Computed values

With DSH, we obtain for C22H12N2O2S (P-1) (at 1 GPa) a calculated direct band gap of 2.065 eV.